Computed values

## Mg-doped, O-deficient tetragonal ZrO2 (P42/nmc) with Mg on 3.12% of cation sites and compensating vacancies on 1.56% of O sites, clamped to the polar phase's (001) plane at 0% biaxial strain, in its own lowest orientation, one quasi-random Zr31MgO63 cell
r2SCAN+rVV10 results
remark: not checked against measurements
mean optical dielectric constant: 5.00

## a-InGaZnO (In:Ga:Zn = 10:1:1), O atom (bonded to 3 In at 2.05 to 2.16 Å), defect-free, quenched sample 4
HSE06 on r2SCAN geometries results
remark: such values missed their lab check; a learned potential made the glass
¹⁷O C_Q: 4.91 MHz

## aqueous cleavage of the Si-O bond of Si(OSi(OH)3)2F-OSi(OH)3 (a cluster model of SiO2) by H3PO4, 3 further explicit waters, etchant at 1 mol/L, associative path
PBE0-D3(BJ)/SMD//B3LYP-D4 results
remark: this method missed its lab check
ΔG of the reactant complex vs. separated reactants (25 °C): -13.6 kJ/mol
Gibbs free energy change at 25 °C from the separated reactants to transition state 1 (Si-O bond-forming step): 42.3 kJ/mol
free energy ΔG of the reaction intermediate referenced to infinitely separated reactants (adduct, 25 °C): 38.3 kJ/mol
Gibbs free energy of TS2 (Si–O bond cleavage with H transfer) relative to the separated reactants at 25 °C: 63.4 kJ/mol
ΔG_PC relative to isolated reactants (T = 25 °C): 12.9 kJ/mol

## single C adatom on clean TiN(100)
r2SCAN+rVV10 results
remark: not checked against measurements; the program warned about an electronic state
adatom adsorption energy, E_ads = E(slab+atom) − E(slab) − E(atom): -5.543 eV

## dissociation of adsorbed SiHI into adsorbed SiI and H on Si/Ti-terminated C54 TiSi2(131) (a < b < c setting)
RPBE//rev-vdW-DF2 results
remark: not checked against measurements; the surface itself rearranges
energy of reaction with all species adsorbed separately: 0.75 eV

## a-Si:H (10% H, H12Si108 cell), reaction Si-H + HF → Si-F + H2 of one molecule with one Si-H bond, at one 1.5 Å bond picked as typical, with the attacked Si bonded to H at 1.50, Si at 2.35, Si at 2.36 and Si at 2.36 Å, and the leaving H to 1 Si, with the molecule beside it, before it reacts
r2SCAN+rVV10 results
remark: a learned potential made the glass
Si–H distance (attacked atom to leaving atom): 1.50 Å
separation between the Si under attack and the incoming molecule's F: 4.94 Å
interatomic distance between the reacting molecule's F and the migrating H: 0.96 Å
H(leaving)–H(transferred) distance: 4.84 Å

## association complex formed by Ta(CH3)3Cl2 and BH3 in the gas phase before they exchange ligands to yield TaH(CH3)2Cl2 and BH2CH3, singlet
r2SCAN-D4//ωB97X-D3(BJ) results
remark: not checked against measurements
ΔH_298 with respect to the isolated reactants: -63.7 kJ/mol

## a-InGaZnO (In:Ga:Zn = 3:1:2), O atom (bonded to 3 In; 3.96 Å from the defect) at interstitial H (charge +1; as a hydroxyl; nearest metals In at 2.6 Å, In at 2.7 Å, Ga at 2.9 Å, In at 3.0 Å and Ga at 3.1 Å)
LAK on r2SCAN geometries results
remark: such values missed their lab check; a learned potential made the glass
¹⁷O C_Q: 4.78 MHz